DFT results

## an adlayer of NO on N-terminated ε-TaN(10-11), 1.12 nm² cell
rev-vdW-DF2 results
remark: not checked against measurements; the surface itself rearranges; at best metastable in rev-vdW-DF2
mean adsorption energy per adsorbate (negative if bound) (6.3 per nm²): -3.00 eV

## bare Si(001)-(2×1) surface, biaxial strain +3.0%, neutral Ge atom on Si's site, in-plane supercell area 2.51 nm²
rev-vdW-DF2//r2SCAN+rVV10 results
remark: r2SCAN+rVV10 missed its lab check
segregation energy from the ninth atomic layer to the top atomic layer (negative if favourable): -0.38 eV
segregation energy from the ninth atomic layer to the second atomic layer (negative if favourable): -0.05 eV
segregation energy from the ninth atomic layer to the third atomic layer (between the dimer rows) (negative if favourable): -0.07 eV
segregation energy from the ninth atomic layer to the third atomic layer (under a dimer row) (negative if favourable): 0.03 eV
segregation energy from the ninth atomic layer to the fourth atomic layer (between the dimer rows) (negative if favourable): -0.05 eV
segregation energy from the ninth atomic layer to the fourth atomic layer (under a dimer row) (negative if favourable): 0.02 eV

## BaAlGe (P-6m2), r2SCAN-relaxed structure
HSE06 + Boltzmann transport with a constant relaxation time results
remark: the same calculation in r2SCAN missed its lab check on Hall coefficients for a constant mean free path; the lattice has imaginary phonons at 295 K in one or more functionals; so anisotropic that a polycrystal's value can lie far from the mean
ordinary weak-field Hall coefficient at 295 K (negative if electron-like) (field along a): 4.27 ×10⁻¹⁰ m³/C
ordinary weak-field Hall coefficient at 295 K (negative if electron-like) (field along c): -2.46 ×10⁻¹⁰ m³/C
ordinary weak-field Hall coefficient at 295 K (negative if electron-like) (averaged over directions): 2.03 ×10⁻¹⁰ m³/C

## monoclinic (P21/c) Hf0.5Zr0.5O2, clamped to the polar phase's (001) plane at -3% biaxial strain, in its own lowest orientation, one quasi-random Hf16Zr16O64 cell
r2SCAN+rVV10 results
monoclinic angle: 97.6 degrees
volume per cation site: 33.26 Å³
mean in-plane stress (positive if tensile): -14.7 GPa

## Mo(CH2CHCH2)* → Mo* + CH2CHCH2* on the Mo(110) surface
optB88-vdW//rev-vdW-DF2 results
remark: this method puts whole depositions too far uphill
reaction energy (each species adsorbed separately): -0.15 eV

## AlCl adlayer on Al-terminated Al3Ta(110), slab cell with a surface area of 1.4 nm²
r2SCAN+rVV10//rev-vdW-DF2 results
remark: not checked against measurements; lies above a mixture of thinner and denser layers in rev-vdW-DF2
mean adsorption energy per adsorbate (negative if bound) (2.9 per nm²): -2.23 eV

## Pd2Si (P-62m), Pd vacancy, the 3g Pd site
LAK + defect scattering theory results
remark: not checked against measurements; the crystal distorts easily, so it may depend on the cell
residual resistivity in the dilute limit (averaged over directions): 10.6 μΩ cm per at.%

## amorphous TiO2 surface bearing 4.1 OH groups per nm², reaction MoCl5 → MoCl4* + Cl* at a full inhibitor layer of (dimethylamino)trimethylsilane (bound by SiMe3(NMe2) + H* → SiC3H9* + C2H7N; 3.4 per nm²), less one molecule per cell,, in-plane cell area 1.46 nm²
r2SCAN+rVV10 results
remark: not checked against measurements; from a constrained structure, not a true saddle; one patch of a glass that a learned potential made
transition-state energy (relative to the separated reactants): -0.72 eV
activation barrier (from the adsorbed state): 0.22 eV
shift of the transition-state energy by the inhibitor (inhibited less uninhibited surface, each at its best site): 0.69 eV